DFT results

With LAK on r2SCAN geometries, we obtain for an O atom (bonded to 3 In; 3.18 Å from the defect) at an O vacancy holding one H (charge -1; as H on metal; the missing O was bonded to 3 In and 1 Zn; nearest metals In at 1.7 Å, In at 2.0 Å, In at 2.3 Å, In at 3.5 Å and In at 3.9 Å) in amorphous InGaZnO_x (In/Ga/Zn molar ratio 10/1/1) (remark: such values missed their lab check; a learned potential made the glass; it may ionize in a larger cell; metals trap two of the electrons, and in HSE06 such forms are almost never as stable as charge +1) a ¹⁷O quadrupole coupling C_Q (eQV_zz/h) of 4.73 MHz. With r2SCAN+rVV10 on rev-vdW-DF2 geometries, we obtain for an ordered monolayer of the phosphonic acid C6H7O3P (R-PO(OH)2 → RPO3H* + ½ H2, R = phenyl) on bare Cu(100) (3.94 molecules per nm², 2 per cell) (remark: this kind of calculation missed its lab check; such changes were mostly too negative) a ΔΦ of -1.83 eV.